First-principles data

1. monoclinic AgSbSe₃ [C2/m, no. 12]: PET-OMat-S (machine-learned potential) (remark: without LO-TO splitting) highest zone-center phonon 262 cm-1
2. monoclinic SnGaAl₄La₃O₁₄ [C2, no. 5]: HSE06 energy of mixing from La3Ga5SnO14 and La3Al5SnO14 in the P321 structure -0.721 meV/atom